First-principles data

[LDA] Ge4N4OS (space group Cm, #8), neutral N vacancy (V_N) (site 2 of 2), 30 atoms per supercell: net μ_spin per cell = 1 μB, largest local spin magnetic moment μ_spin = 0.109 μB
[GGA-PBEsol] body-centered tetragonal ZnO, Cu on the Zn site (Cu_Zn), x_Cu = 25% (remark: doubtful: the run may have ended in a false, metastable or unconverged electronic or spin state): net μ_spin per cell = 0.250 μB, largest local spin magnetic moment μ_spin = 0.144 μB
[LDA] LiAgCl2 (space group I41/amd, #141), Ni on the Ag site (Ni_Ag), 1 out of 8: net μ_spin per cell = 0.999 μB, largest local spin magnetic moment μ_spin = 0.809 μB
[PBE+D3] antiperovskite Na3OCl, S on the Cl site (S_Cl), 1 out of 8: net μ_spin per cell = 1 μB, largest local spin magnetic moment μ_spin = 0.203 μB
[GGA-PBE] KO4I (space group I41/a, #88), Se on the I site (Se_I), 1 out of 4: net μ_spin per cell = 1 μB, largest local spin magnetic moment μ_spin = 0.145 μB
[rVV10+U] BiScSTe2, Zn on the Sc site (Zn_Sc) in a sheet, x_Zn = 25% (remark: doubtful: the moment doesn't fit the electron count, so bands are partly filled on this k-mesh): net μ_spin per cell = 0.548 μB, largest local spin magnetic moment μ_spin = 0.066 μB
[GGA-PBE] MnFe2Co6Si3 (space group I4/mmm, #139), neutral Co vacancy (V_Co) (next to 4 Fe and 4 Si), 24 atoms per supercell: net μ_spin per cell = 30.47 μB, largest local spin magnetic moment μ_spin = 3.022 μB
[r²SCAN] Zn2HfSnO6 (space group R3, #146), Ag on the Zn site (Ag_Zn) (site 1 of 2), x_Ag = 25%: net μ_spin per cell = 1 μB, largest local spin magnetic moment μ_spin = 0.372 μB
[HSE06+D3(BJ)-ATM] Ga2TeSe (space group P3m1, #156), As on the Se site (As_Se) (site 2 of 4), x_As = 25% (remark: doubtful): net μ_spin per cell = 0.125 μB, largest local spin magnetic moment μ_spin = 0.059 μB
[GGA-PBE] 2H-CuAlO2, neutral F interstitial (F_i), 32 atoms per supercell: net μ_spin per cell = 0.999 μB, largest local spin magnetic moment μ_spin = 0.239 μB
[PBE+D3(BJ)] 3C-SiC (space group F-43m, #216), Sb on the Si site (Sb_Si), 1 out of 16 (remark: doubtful): net μ_spin per cell = 0.000 μB, largest local spin magnetic moment μ_spin = 0.000 μB
[HSE] SiGe2N4 (space group P21/m), neutral Ge vacancy (site 1 of 2), 28-atom cell (remark: doubtful): net μ_spin per cell = 4 μB
[r²SCAN] Ga2AlN3 (space group Imm2, #44), Ti on the Ga site (Ti_Ga), 1 out of 10: net μ_spin per cell = 0.926 μB, largest local spin magnetic moment μ_spin = 0.602 μB
[GGA-PBE] ScZnInO4 (space group Imma), neutral Zn-on-Sc antisite, 28-atom cell (remark: doubtful): net μ_spin per cell = 1 μB
[GGA-PBE] In4SiGe3O14 (space group R-3m, #166), Ga on the Ge site (Ga_Ge), 1 out of 6: net μ_spin per cell = 0.999 μB, largest local spin magnetic moment μ_spin = 0.070 μB
[GGA-PBE] Mn2TiSnO6 (space group R3), In substituting for Ti, 1 in 4: net μ_spin per cell = 1 μB, largest local spin magnetic moment μ_spin = 4.038 μB
[AM05] 2H-WSe2, neutral W vacancy (V_W), 24 atoms per supercell (remark: doubtful: the moment doesn't fit the electron count, so bands are partly filled on this k-mesh): net μ_spin per cell = 0.751 μB, largest local spin magnetic moment μ_spin = 0.079 μB
[PBE+D3] ZnAl2O4 spinel, Li on the Zn site (Li_Zn), 1 out of 4 (remark: doubtful): net μ_spin per cell = 0.000 μB, largest local spin magnetic moment μ_spin = 0.000 μB
[LDA] NiWO4 (space group P2/c), neutral Ni vacancy, 24-atom cell (remark: not the ground state): net μ_spin per cell = 4 μB, largest local spin magnetic moment μ_spin = 1.171 μB
[GGA-PBEsol] Hf2TiVO8 (space group Pm, #6), neutral O vacancy (Vac_O) (site 1 of 8), 24 atoms per supercell: net μ_spin per cell = 2 μB, largest local spin magnetic moment μ_spin = 0.722 μB
[GGA-PBE] HfZrGe2O8 (space group I-4, #82), Ga on the Ge site (Ga_Ge) (site 2 of 2), 1 out of 4: net μ_spin per cell = 1 μB, largest local spin magnetic moment μ_spin = 0.117 μB
[GGA-PBEsol] calcite-type NaNO3, Cl on the O site (Cl_O), x_Cl = 4.17%: net μ_spin per cell = 1 μB, largest local spin magnetic moment μ_spin = 0.286 μB
[LDA] GeSi2O6 (space group C2, #5), Ga on the Ge site (Ga_Ge), 1 out of 4: net μ_spin per cell = 0.999 μB, largest local spin magnetic moment μ_spin = 0.092 μB
[PBEsol+D3(BJ)+U] CdHgSTe (space group R3m, #160), Ag on the Cd site (Ag_Cd), 1 out of 7 (remark: doubtful): net μ_spin per cell = 0.002 μB, largest local spin magnetic moment μ_spin = 0.000 μB